Li3AgCl3Br [#107], -1% uniaxial strain along [110]; PBE+D3; elastic strain energy 0.261 meV per atom; stress along the uniaxial loading direction (positive for tension) -0.424 GPa